{"formula": "decomposition of surface-bound (CH₃)₃CNH₂ to surface-bound CH₃C(CH₂)(CH₃)NH₂ and H on Ru(0001) with 5.9 coadsorbed CH₃ per nm²", "case": "surface cell area 1.02 nm²", "xc": "harmonic transition-state theory on rev-vdW-DF2", "remark": "this method missed its lab check on clean surfaces' barriers; may be too fast, as any rise to the separated fragments isn't counted", "log10 of the forward rate constant in s⁻¹ (200 °C)": 6.6, "log10 of the forward rate constant in s⁻¹ (300 °C)": 7.6, "log10 of the forward rate constant in s⁻¹ (400 °C)": 8.4}
{"formula": "Nb_1 on Zr(0001)", "xc": "r²SCAN+rVV10", "remark": "this method missed its lab check on metal adatoms; the slab's magnetism may be an artefact", "adsorption energy from the free atom (negative if bound) [eV]": -4.832}
{"formula": "reaction Co(Me-amd)2* → Co(CH3NC(CH3)NCH2)(Me-amd)* + H* on Co/Si-terminated CoSi(100) precovered with 3.8 I per nm²", "case": "1.56 nm² cell, Me-amd: N,N'-dimethylacetamidinate", "xc": "rev-vdW-DF2", "remark": "this method missed its lab check on clean surfaces' barriers; the barrier may be far too high, as the path may not begin at the reactant's lowest pose; the search may have missed a lower arrangement of the layer", "activation barrier from the adsorbed reactant [eV]": 2.03}
{"formula": "hydroxylated bixbyite-type In₂O₃(111) (3.4 bridging OH nm⁻²)", "case": "band of the Hf-O stretch of OH bonded to Hf and In (mixed with the In-O stretch of OH bonded to Hf and In; one mode per cell) at the reacting site after the step O-H* + HfCl4 → O-HfCl3* + HCl, cell area 1.8 nm²", "xc": "rev-vdW-DF2", "remark": "the product may have lower forms", "mean length of the stretching bonds [Å]": 2.143}
{"formula": "amorphous indium gallium zinc oxide with an atomic ratio of In:Ga:Zn = 1:1:4", "case": "O atom (bonded to 2 Ga and 1 Zn; 2.69 Å from the defect) at an O vacancy (charge 0; the missing O was bonded to 2 Ga and 2 Zn; nearest metals Ga at 1.5 Å, Ga at 1.6 Å, Zn at 2.5 Å, Zn at 2.8 Å and Zn at 3.3 Å)", "xc": "LAK on r²SCAN geometries", "remark": "such values missed their lab check; a learned potential made the glass; includes a lasting rearrangement of the glass", "quadrupole coupling C_Q of ¹⁷O [MHz]": 5.38}
{"formula": "clean m-HfO₂(001)", "case": "O atom (bonded to C, and to Hf of the surface) of intact adsorbed Mo(CO)6, surface coverage 0.95 nm⁻²", "xc": "PBEsol ΔSCF on r²SCAN+rVV10 geometries", "remark": "its lab check passed, but had no case like this; the surface is metastable, as it has a lower form; a bond of the surface opens", "core-level O 1s binding energy (from the vacuum level of the adsorbate-free surface, calibrated to one measured line) [eV]": 538.57, "core-level O 1s binding-energy shift (relative to the substrate's own line) [eV]": 2.38}
{"formula": "sapphire (alumina)", "case": "La–La defect pair (LaAl–LaAl), most stable configuration of each charge state", "xc": "DFT (r2SCAN)", "remark": "the supercell may bias an open shell's anisotropy; not checked against measurements", "slope of the formation energy with tensile biaxial strain in the (001) plane (charge +1, Fermi level at the valence band top) [meV/%]": -1085, "slope of the formation energy with tensile strain under uniaxial stress along [100] (charge +1, Fermi level at the valence band top, minimum over orientations) [meV/%]": -417, "slope of the formation energy with tensile strain under uniaxial stress along [100] (charge +1, Fermi level at the valence band top, maximum over orientations) [meV/%]": -359}
{"formula": "zinc-blende ZnS", "case": "H in an interstitial position (Hᵢ), charge +1, atom: Zn with 3 S at 2.25 Å, 2.1 Å from the defect", "xc": "PBEsol ΔSCF on r²SCAN geometries", "remark": "such values missed their lab check, which had only other elements", "core-level Zn 2p binding-energy shift (relative to the perfect crystal) [eV]": 1.04}
{"formula": "gas-phase dissociation Mg(NH2)(NHtBu) → Mg(NHtBu) + NH2", "xc": "B2GP-PLYP-D3(BJ)//ωB97X-D3(BJ)", "remark": "not checked against measurements", "bond dissociation energy at 0 K [eV]": 3.56}
{"formula": "Ti-doped 3C-SiC (F-43m) with 3.12% of the C sites substituted (1.5×10²¹ cm⁻³)", "case": "ordered neutral dopants, r2SCAN lattice parameters of the pristine host, site symmetry 3m, spin-orbit coupling neglected", "xc": "TASK on r²SCAN geometries", "remark": "not checked against measurements", "computed mean energy of the Ti d level in the gap (above the valence band edge) [eV]": 1.52, "computed bottom of the Ti d level in the gap (above the valence band edge) [eV]": 1.08, "computed top of the Ti d level in the gap (above the valence band edge) [eV]": 2.19, "filling of the Ti d level in the gap [%]": 100, "share on Ti of the Ti d level in the gap [%]": 45}
{"formula": "diamond-cubic germanium", "case": "Ga–N defect pair (GaGe–NGe), at the measured lattice, charge -1, spin 1/2, about C3v symmetry, nucleus: N with 3 Ge at 2.08 Å and 1 Ga at 2.14 Å, part of the defect, 2.08 Å from the atom with the most spin", "xc": "r²SCAN on HSE06 geometries", "remark": "the cell is far too small for this state; sensitive to the k-mesh", "quadrupole coupling eQVzz/h of ¹⁴N [MHz]": -1.29, "net spin on the atom (in its Voronoi cell) [electrons]": 0.068}
{"formula": "α-cristobalite SiO2(101) with 4.9 single silanols per nm²", "case": "reaction O-Zr(NMe2)3* + N2H4 → O-Zr(NMe2)2(NHNH2)* + HNMe2 (co-reactant's ligand exchange; following O-H* + Zr(NMe2)4 → O-Zr(NMe2)3* + HNMe2; the grafted Zr is bonded to one O and one OH of the surface), 1.63 nm² cell", "xc": "r²SCAN+rVV10", "remark": "the starting surface has a lower form; charges from the smooth valence density", "Bader charge of the reacting Zr atom at the transition state [e]": 2.49, "Bader charge of the reacting H atom at the transition state [e]": 0.47}